DFT results

With r2SCAN+rVV10, we obtain for La4Te7 in P-42m a ΔH_f of -1.74 eV per atom.
Calculations on MoCoB3 in Cmcm with r2SCAN yield a ΔH_f of -0.31 eV per atom.
Calculations on YMnSe3 (yttrium manganese selenide) in Pnma with r2SCAN yield a ΔH_f of -1.40 eV per atom.
With r2SCAN, we obtain for intermetallic TaWMo2 in Imm2 a ΔH_f of -0.13 eV per atom.
With r2SCAN, we obtain for La2Co2Br (lanthanum cobalt bromide) in P-6m2 a ΔH_f of -0.73 eV per atom.
With r2SCAN, we obtain for ThCr2Ge2 (thorium chromium germanide) in I4/mmm a ΔH_f of -0.52 eV per atom.
With r2SCAN+rVV10, we obtain for CsRbAg2Br4 in P4/mmm a ΔH_f of -1.17 eV per atom.
Calculations on MgTa2Ru3 in P4/mmm with r2SCAN yield a ΔH_f of -0.48 eV per atom.
With r2SCAN+rVV10, we obtain for C8H20NiO8 in P-1 a ΔH_f of -0.67 eV per atom.
Calculations on CuVS2 (copper vanadium sulfide) in P63/mmc with r2SCAN yield a ΔH_f of -0.80 eV per atom.
Calculations on K2LiBe2F7 (potassium lithium beryllium fluoride) in P-421m with r2SCAN yield a ΔH_f of -3.36 eV per atom.
Calculations on Lu2CuB4O10 in P21/c with r2SCAN+U yield a ΔH_f of -2.92 eV per atom.